DFT results

When a Ga atom (bonded to 5 O; 3.78 Å from the defect) at an O vacancy (charge +2; the missing O was bonded to 2 Ga and 1 Zn; nearest metals Ga at 1.6 Å, Ga at 2.4 Å, Zn at 2.8 Å, Ga at 3.4 Å and Ga at 3.6 Å) in amorphous Ga-Zn oxide (Ga:Zn = 5:1) is calculated with HSE06 on r²SCAN geometries (remark: such values missed their lab check; a learned potential made the glass), the ⁷¹Ga QCC (C_Q) is -31.4 MHz.

When a Ga atom (with a share of the trapped electrons; neighbours O at 1.90, 1.92 and 1.93 Å; nearest metal Ga at 2.42 Å; 1.61 Å from the defect) at an O vacancy with one H 3.6 Å away (charge -1; as H on metal; the missing O was bonded to 2 Ga and 1 Zn; the metals nearest to the vacant site are Ga at 1.5 Å, Ga at 1.6 Å, Zn at 2.1 Å, Ga at 3.2 Å and Ga at 3.2 Å) in non-crystalline Ga-Zn oxide of metal composition Ga:Zn = 2:1 is calculated with LAK on r²SCAN geometries (remark: such values missed their lab check; a learned potential made the glass; metals trap two of the electrons; includes a lasting rearrangement of the glass), the ⁷¹Ga QCC (C_Q) is -25.3 MHz and the EFG asymmetry parameter η is 0.48.